Calculated properties

Pca2₁ HfO2 with Sc on 9.38% and V on 9.38% of the cation sites, fully relaxed, one Hf26Sc3V3O64 special quasirandom structure (SQS), single-domain, x_1 along the long axis and x_3 along P, with P referenced to fluorite | DFT (LDA) (remark: not checked against measurements; functionals disagree widely) | piezoelectric constant d33,f of a clamped film (along c): -3.55 pm/V
polar orthorhombic (Pca21) ZrO2 with Sc on 12.5% of the cation sites and compensating vacancies on 3.12% of the O sites, (001) film at +2% biaxial strain, one quasi-random Zr28Sc4O62 cell, single domain, axis 1 the long one and 3 along the polarization as counted from fluorite | DFT (r2SCAN) (remark: not checked against measurements; the polar phase is strongly distorted) | piezoelectric constant d33,f of a clamped film (along its normal): -4.51 pm/V
Pca2₁ Hf0.5Zr0.5O2 with Al on 6.25% and Ta on 6.25% of the cation sites, (001)-oriented film, ε = 0% (biaxial), one Hf14Zr14Al2Ta2O64 special quasirandom structure, monodomain, x1 along the long cell axis, x3 along P referenced to fluorite | DFT (r2SCAN) (remark: not checked against measurements) | piezoelectric constant d33,f of a clamped film (along its normal): -4.21 pm/V
wurtzite ZnS containing 41.7 at.% calcium relative to total cations, fully relaxed, single Zn28Ca20S48 SQS, single domain | DFT-PBEsol (remark: not checked against measurements) | piezoelectric constant d33,f of a clamped film (along c): 19.70 pm/V
Be-substituted polar orthorhombic HfO2 with Be on 3.12% of cation sites and 1.56% of the O sites vacant to compensate it, (111)-oriented film, ε = -2% (biaxial), one Hf31BeO63 special quasirandom structure, monodomain, x1 along the long cell axis, x3 along P referenced to fluorite | DFT (LDA) (remark: not checked against measurements) | piezoelectric constant d33,f of a clamped film (along its normal): -2.15 pm/V
wurtzite-type GaN with calcium substituted on 16.7% and zirconium on 16.7% of the cation sites, (0001) film, 0% biaxial strain, one Ga32Ca8Zr8N48 SQS, single-domain | DFT (LDA) (remark: the same calculation in r2SCAN+rVV10 missed its lab check) | piezoelectric constant d33,f of a clamped film (along its normal): 7.60 pm/V